First-principles data

Ta2Pt9Al (space group P4/mmm); DFT (r2SCAN); CIELAB lightness: 79; CIELAB a*: 1; b* value: -3; C*ab: 3
Ta5CrFe4 (space group P4/mmm); DFT (r2SCAN); modulus of the Cr atomic spin moment with SO coupling: 0.68 μ_B; total ms (with SOC): 3.18 μB per formula unit
GeS (space group Imm2); r2SCAN + spin-orbit coupling; valence-band spin-splitting energy: 0.00 meV; conduction-band spin splitting: 0.00 meV
CoSb2F8 (space group C2/m); r2SCAN+U+rVV10 shifted to the HSE06 gap; E_onset (direct absorption, α = 1/μm): 4.79 eV; calculated offset of the absorption onset above the band gap: 0.23 eV; E_onset (direct absorption, α = 10/μm): 5.53 eV; direct optical absorption coefficient α at λ = 589 nm: 0.00 per μm; ideal solar cell efficiency for a 0.5 μm thick absorber with direct absorption only: 0.0 %
BaCoCm2O5 (space group Immm); hybrid DFT (HSE06); calculated Eg^dir: 3.07 eV; calculated energy gap including spin-orbit interaction: 2.98 eV
VO2 (vanadium(IV) oxide) (space group Pbca); r2SCAN+U; 3d-projected electron count per V site in the occupied bands: 2.9; band center ε_3d − E_VBM of occupied V states: -3.85 eV; 2p-projected electron count per O site in the occupied bands: 4.9; band center ε_2p − E_VBM of occupied O states: -4.28 eV
YAu (space group Cmcm); DFT (r2SCAN); ρ × λ (worst axis): 18.1 ×10⁻¹⁶ Ω m²
NaLiZnF4 (space group Cmcm); DFT (r2SCAN); mean Bader charge on sodium atoms: 0.90 e; mean Bader charge on lithium atoms: 0.91 e; mean Bader charge on zinc atoms: 1.46 e; mean Bader charge on fluorine atoms: -0.82 e